First-principles data

Crystal  Case  Theory  Remark  Result
Si(111), with one H on each top Si atom  reaction Si-H* + Si2Cl6 → Si-Si(SiCl3)Cl2* + HCl (ligand exchange on a hydrogen-ended surface; SiCl3 = trichlorosilyl), 1.15 nm² cell  transition-state theory on r2SCAN+rVV10  not checked against measurements  log10 of the rate constant of crossing the barrier in s⁻¹ (from the adsorbed state, 300 °C) -8.3; log10 of the rate constant of crossing the barrier in s⁻¹ (from the adsorbed state, 400 °C) -5.2
H-covered Si(001)-2×1, with one Ge atom just under the site  reaction H* + H* → H2(g) (recombinative desorption) at neighbouring atoms of two dimers in one row (Si-H and Si-H), 2.36 nm² cell  transition-state theory on ωB97M-V//r2SCAN+rVV10  r2SCAN+rVV10 missed its lab check on barriers  log10 of the rate constant of crossing the barrier in s⁻¹ (400 °C) -6.7; log10 of the rate constant of crossing the barrier in s⁻¹ (600 °C) -1.9; log10 of the rate constant of crossing the barrier in s⁻¹ (800 °C) 1.2; log10 of the rate constant of crossing the barrier in s⁻¹ (1000 °C) 3.2
α-cristobalite SiO2(101) with 4.9 single silanols per nm²  reaction O-Si(SiCl3)Cl2* + H2O + H2O → O-Si(SiCl3)Cl(OH)* + HCl + H2O (co-reactant's ligand exchange; following O-H* + Si2Cl6 → O-Si(SiCl3)Cl2* + HCl; the grafted Si is bonded to one O of the surface; SiCl3 = trichlorosilyl), 1.63 nm² cell  transition-state theory on ωB97M-V//r2SCAN+rVV10 with a CCSD(T) cluster correction  r2SCAN+rVV10 missed its lab check on barriers; the products lie above the transition state  log10 of the rate constant of crossing the barrier in s⁻¹ (from the adsorbed state, 100 °C) 1.5; log10 of the rate constant of crossing the barrier in s⁻¹ (from the adsorbed state, 200 °C) 3.5; log10 of the rate constant of crossing the barrier in s⁻¹ (from the adsorbed state, 300 °C) 4.7; log10 of the rate constant of crossing the barrier in s⁻¹ (from the adsorbed state, 400 °C) 5.6